Computed values

When Pu<sub>3</sub>O<sub>4</sub>Te (P4/mmm) is calculated with r²SCAN, the sizes of spin moments (with spin-orbit coupling, Pu) is 3.91 μB and the net spin moment (with spin-orbit coupling) is 13.52 μB per formula unit.